Calculated properties

Compound	Space group	Case	Method	Remark	Result	experiment
Co₃B₂	Pnnm	-	PBEsol	the magnetic order is undecided	net moment 0.34 μB/atom	-
SnMo₂O₅	C2/c	-	r2SCAN+rVV10	-	volume 11.7 Å³/atom	-
BiTeF	P3m1	-	r2SCAN+rVV10	-	net moment 0.00 μB/atom	-
Cr2SnBi4	P-1	-	r2SCAN+rVV10	-	energy of formation 0.06 eV/atom	-
Cs3Mn3InAsF9	C222	-	HSE06	-	energy of formation -2.52 eV/atom	-
V2AsO6	Pc	-	r2SCAN+U	-	shear modulus 129 GPa; Young's modulus 328 GPa	-
Sn₂MoTe₅	P3	-	r2SCAN+rVV10	-	net moment 0.00 μB/atom	-
(100)-oriented Tl₂HgSnTe₄ surface	I4̄2m	-	r2SCAN+rVV10	-	surface energy 0.32 J/m2	-
Fe₂Al₅Ge₃	R3̄m	-	r²SCAN	-	density 4.53 g/cm³; energy above competing phases 144 meV/atom; cohesive energy 3.91 eV/atom; states at Fermi level 0.27 per eV per atom	-
Sr2ZnO2(SeO4)	P21	-	PET-MAD, harmonic, on a structure that the potential relaxed and DFT didn't	-	lowest optical phonon at Γ (negative if imaginary) by a learned potential 63 cm⁻¹; highest phonon at Γ without the LO shift by a learned potential 905 cm⁻¹; lowest phonon among the waves that double the cell (negative if imaginary) by a learned potential 46 cm⁻¹; most imaginary phonon (negative, or 0 if there is none) by a learned potential 0 cm⁻¹; top of the phonon spectrum by a learned potential 928 cm⁻¹; mean phonon frequency by a learned potential 331 cm⁻¹	-
CdMnGeO4	Imma	-	r2SCAN+U+rVV10	-	calculated least direct gap 0.96 eV	-
Ba2HfO4	I4/mmm	-	r²SCAN	-	net moment 0.00 μB/atom	-
CaCrC	P6₃/mmc	-	r²SCAN	-	volume 15.4 Å³/atom	-
antifluorite Rb₂O	-	-	r²SCAN	-	relative energy of the rutile form 60 meV per atom	-
Au2HfO5	I41/amd	-	r²SCAN	-	density 11.25 g/cm³; energy above competing phases 286 meV/atom; cohesive energy 4.66 eV/atom; states at Fermi level 0.10 per eV per atom	-
Cu₃WO₅	Pmma	-	r2SCAN+U	-	density 6.30 g/cm³; energy above competing phases 82 meV/atom	-
W₅Si₂	I4/mmm	-	r²SCAN	-	energy of formation -0.13 eV/atom	-
Ba3B19O7	Pmn21	-	r²SCAN	-	volume 10.0 Å³/atom	-
Co2Pd5Pt2Sn	Cmmm	-	r²SCAN	the magnetic order is undecided	net moment 0.00 μB/atom	-
ScVIr₅SnB₂	Pmc2₁	-	r²SCAN	-	largest atomic moment 1.86 μB; magnetisation 0.00 T; size of the spin polarisation at Fermi level 0.00 %; lead of parallel spins over the best other order -63 meV per magnetic atom	-
ZnCoSe₂	P4̄m2	-	r2SCAN+rVV10	-	largest atomic moment 2.27 μB; magnetisation 0.00 T; lead of parallel spins over the best other order -158 meV per magnetic atom	-
SiO₂	C2/m	no spin	r2SCAN+rVV10	-	energy of formation -3.02 eV/atom	SiO2 (α): formation enthalpy -910.7 kJ/mol (single crystal, 298.15 K, calorimetry)
double perovskite Ca₂FeSbO₆	-	-	r2SCAN+U	-	largest atomic moment 4.02 μB; magnetisation 0.00 T; lead of parallel spins over the best other order -23 meV per magnetic atom	-
FeAl₂Sb₃	P3m1	-	r²SCAN	-	density 4.56 g/cm³; cohesive energy 3.23 eV/atom	-
Sr₂Zn₂TiN₄	Aea2	-	r²SCAN	-	density 5.32 g/cm³; cohesive energy 4.25 eV/atom	-
CsBi₅Fe₆O₁₇	C2	-	HSE06	-	calculated least direct gap 3.07 eV	-
TiFeGa	Pnma	-	r²SCAN	-	density 6.67 g/cm³; cohesive energy 4.39 eV/atom; states at Fermi level 0.568 per eV per atom	-
SbS₂	C2/m	-	HSE06	-	calculated least direct gap 2.09 eV	-
(103)-oriented CuAuGa₂Al₂ surface	P4mm	-	r²SCAN	-	surface energy 1.16 J/m2	-
Ti₂OSe₂	P6₃/m	-	HSE06+D3	-	volume 17.2 Å³/atom	-
Y₄FeAs₄O	I4mm	-	PET-OMat, harmonic, on a structure that the potential relaxed and DFT didn't	-	lowest optical phonon at Γ (negative if imaginary) by a learned potential 5 cm⁻¹; highest phonon at Γ without the LO shift by a learned potential 504 cm⁻¹; lowest phonon among the waves that double the cell (negative if imaginary) by a learned potential 2 cm⁻¹; most imaginary phonon (negative, or 0 if there is none) by a learned potential 0 cm⁻¹; top of the phonon spectrum by a learned potential 628 cm⁻¹; mean phonon frequency by a learned potential 171 cm⁻¹	-
CaFe8In4V2O24	C2	-	r2SCAN+U	-	energy of formation -1.77 eV/atom	-